DFT results

[DFT (PBEsol)] trigonal NbS (P3m1), fluorine substitutional on sulfur (F_S), 1 in 18: substitution energy = 0.27 eV
[DFT (PBEsol)] monoclinic BaH2O7Br2 (C2/c), sulfur substitutional on oxygen (S_O) (site 4 of 4), 1 in 14: substitution energy = 2.13 eV
[DFT (PBEsol)] hexagonal ScTe (P63/mmc), cadmium substitutional on scandium (Cd_Sc), 1 in 16: substitution energy = 2.31 eV
[DFT (r2SCAN)] HfZr3O8 (I-42m), Nb substituting for Zr (site 2 of 2), 1 in 12: substitution energy = 3.32 eV
[hybrid DFT (HSE06)] RuPdGaAl (Pmmm), Zn substituting for Ga, 1 in 8: substitution energy = 0.07 eV
[OFR2] rhombohedral Zr2Al4C5 (R-3m), chlorine substitutional on carbon (Cl_C) (next to 3 Al and 3 Zr), 1 in 20 (remark: doubtful: it includes the strain energy of another functional's geometry): substitution energy = 0.05 eV
[DFT (LDA)] trigonal InGeGaTe3 (P3m1), zinc substitutional on gallium (Zn_Ga), 1 in 4 (remark: doubtful: it includes the strain energy of another functional's geometry): substitution energy = 0.28 eV
[PET-MAD-S 1.6 (machine-learned potential)] tetragonal Sn3CuPd4Sr2 (P-4m2), indium substitutional on palladium (In_Pd) (site 1 of 3), 1 in 16: substitution energy = 0.82 eV
[DFT (PBEsol)] hexagonal GaZnBa (P63/mmc), strontium substitutional on barium (Sr_Ba), 1 in 8: substitution energy = -0.07 eV
[PET-OMat-S (machine-learned potential)] CoPdAu2In (P3m1), Mg substituting for In, 1 in 6: substitution energy = -0.52 eV
[PET-OMat-S (machine-learned potential)] MoSi2-type PdTi2, aluminum substitutional on palladium (Al_Pd), 1 in 9: substitution energy = 0.70 eV
[DFT (LDA)] orthorhombic Co2NiGe2 (Pmma), indium substitutional on germanium (In_Ge) (9-fold site), 1 in 12 (remark: doubtful: it includes the strain energy of another functional's geometry): substitution energy = 1.02 eV